Simulation summary

Task: estimate the r2SCAN with HSE06 band edges result for Cl_O in SrSc2(SeO3)4 (P-1, no. 2) (2i Wyckoff site with reduced coordinates (0.15, 0.65, 0.9)).
Answer: ZPL position for electron capture by a center of charge +1 2.82 eV, reorganisation energy λ for electron capture by a centre of charge +1 1.69 eV, ⟨ħω⟩ (e⁻ capture, initial q = +1) 47 meV, lower bound on the Huang–Rhys factor S for electron capture in charge state +1 35.8, classical activation energy for non-radiative electron capture by a centre of charge +1 0.19 eV and vertical emission energy for radiative electron capture by the +1 state 1.13 eV

Task: estimate the r2SCAN with HSE06 band edges result for Mg_i in Mg2ZnP2 (P3m1, no. 156) (remark: further charges may be stable).
Answer: ZPL energy for hole capture by the 0 charge state 1.10 eV, Franck–Condon shift for hole capture at charge 0 0.32 eV, average phonon energy ⟨ħω⟩ for hole trapping at a defect of charge 0 25 meV, luminescence band maximum for radiative capture of a hole by the defect with charge 0 0.78 eV and 300 K emission peak width (FWHM) for capture of a VBM hole by the 0 charge state 0.31 eV

Task: estimate the DFT-HSE06 result for Mg on Ge's site in zinc-blende GeSi (F-43m) (remark: further charges may be stable).
Answer: ZPL position for electron capture by a center of charge 0 0.72 eV, reorganisation energy λ for electron capture by a centre of charge 0 0.14 eV, ⟨ħω⟩ (e⁻ capture, initial q = 0) 37 meV, vertical emission energy for radiative electron capture by the 0 state 0.58 eV and PL FWHM (300 K, electron capture, initial charge 0) 0.22 eV

Q: What does r2SCAN with HSE06 band edges give for N_i in GaAl2N3 (Cc, no. 9) (remark: further charges may be stable)?
A: The ZPL energy for hole capture by the 0 charge state is 2.30 eV.

Task: estimate the r2SCAN with HSE06 band edges result for Ti_i in Ga4TiO8 (C2/m, no. 12) (remark: further charges may be stable).
Answer: ZPL energy for hole capture by the +3 charge state 2.45 eV, Franck–Condon shift for hole capture at charge +3 0.99 eV, average phonon energy ⟨ħω⟩ for hole trapping at a defect of charge +3 64 meV, S (Huang–Rhys, lower bound) for h⁺ capture at q = +3 15.5, classical activation energy for non-radiative capture of a hole by the defect with charge +3 0.54 eV and luminescence band maximum for radiative capture of a hole by the defect with charge +3 1.46 eV

Q: What does r2SCAN with HSE06 band edges give for interstitial V in tetragonal scheelite BiVO4 (I41/a)?
A: The ZPL position for electron capture by a center of charge +5 is 1.70 eV, the reorganisation energy λ for electron capture by a centre of charge +5 is 0.64 eV, the ⟨ħω⟩ (e⁻ capture, initial q = +5) is 66 meV, the vertical emission energy for radiative electron capture by the +5 state is 1.06 eV and the PL FWHM (300 K, electron capture, initial charge +5) is 0.52 eV.

Task: estimate the r2SCAN with HSE06 band edges result for Nb_Hf in Bi6HfO8(PO4)2 (C2, no. 5) (remark: further charges may be stable).
Answer: ZPL energy for hole capture by the 0 charge state 3.49 eV

Task: estimate the r2SCAN with HSE06 band edges result for Se_As in GeAs2O4 (P2_1/c, no. 14) (atomic position 4e: 0.38, 0.14, -0.0).
Answer: ZPL energy for hole capture by the 0 charge state 2.04 eV

Q: What does r2SCAN with HSE06 band edges give for Li_i in frankdicksonite (barium fluoride) (remark: further charges may be stable)?
A: The ZPL energy for hole capture by the 0 charge state is 7.76 eV.

Task: estimate the DFT-HSE06 result for Ge on Zn's site in stannite Cu2ZnGeSe4 (I-42m) (remark: further charges may be stable).
Answer: ZPL position for electron capture by a center of charge +1 0.62 eV, reorganisation energy λ for electron capture by a centre of charge +1 0.30 eV, ⟨ħω⟩ (e⁻ capture, initial q = +1) 22 meV, lower bound on the Huang–Rhys factor S for electron capture in charge state +1 13.6, classical activation energy for non-radiative electron capture by a centre of charge +1 0.09 eV and vertical emission energy for radiative electron capture by the +1 state 0.32 eV

Q: What does DFT-HSE06 give for Vac_S in 3R-molybdenum disulfide (R3m, no. 160) (3a site at (0, 0, 0.42))?
A: The ZPL energy for hole capture by the -1 charge state is 0.75 eV, the Franck–Condon shift for hole capture at charge -1 is 0.10 eV, the average phonon energy ⟨ħω⟩ for hole trapping at a defect of charge -1 is 27 meV, the luminescence band maximum for radiative capture of a hole by the defect with charge -1 is 0.65 eV and the 300 K emission peak width (FWHM) for capture of a VBM hole by the -1 charge state is 0.17 eV.

Q: What does r2SCAN with HSE06 band edges give for Hf_Na in NaHf2(AsO4)3 (R-3c, no. 167)?
A: The ZPL energy for hole capture by the +2 charge state is 3.15 eV.

Q: What does r2SCAN with HSE06 band edges give for Vac_O in Hf3SnO8 (P2, no. 3) (atomic position 2e: 0.23, 0.92, 0.33) (remark: further charges may be stable)?
A: The ZPL energy for hole capture by the 0 charge state is 2.79 eV.

Q: What does r2SCAN with HSE06 band edges give for Nb_Si in SiP2O7 (silicon pyrophosphate) (P6_3/m, no. 176) (remark: further charges may be stable)?
A: The ZPL energy for hole capture by the 0 charge state is 4.11 eV.

Task: estimate the r2SCAN with HSE06 band edges result for V on Al's site in AlVO4 (P-1) (site 2i at 0.25 0.8 0.09).
Answer: ZPL energy for hole capture by the 0 charge state 2.56 eV, Franck–Condon shift for hole capture at charge 0 0.58 eV, average phonon energy ⟨ħω⟩ for hole trapping at a defect of charge 0 99 meV, luminescence band maximum for radiative capture of a hole by the defect with charge 0 1.98 eV and 300 K emission peak width (FWHM) for capture of a VBM hole by the 0 charge state 0.58 eV

Task: estimate the DD-RSH-CAM result for Se on Si's site in diamond cubic Si (Fd-3m) (remark: further charges may be stable).
Answer: ZPL position for electron capture by a center of charge +2 0.65 eV, reorganisation energy λ for electron capture by a centre of charge +2 0.08 eV, ⟨ħω⟩ (e⁻ capture, initial q = +2) 42 meV, vertical emission energy for radiative electron capture by the +2 state 0.57 eV and PL FWHM (300 K, electron capture, initial charge +2) 0.16 eV